Calculated properties

low-density non-crystalline InGaZnO4 (mass density 5.24 g/cm³), Zn atom (bonded to 4 O; 2.50 Å from the defect) at an O vacancy holding two H (charge +2; as one H on metal and a hydroxyl; the missing O was bonded to 1 In, 1 Ga and 1 Zn; nearest metals Ga at 1.6 Å, Zn at 2.0 Å, Zn at 3.0 Å, In at 3.0 Å and In at 3.6 Å) by r2SCAN (remark: not checked against measurements; a learned potential made the glass; without the cell's charged background, about 0.2 eV higher per unit of positive charge; with the core hole its sign may differ) => initial-state Zn 1s core-level binding energy shift relative to the Zn average in the defect-free film 0.15 eV, initial-state Zn 1s core-level binding energy shift relative to the same atom in the defect-free structure 0.23 eV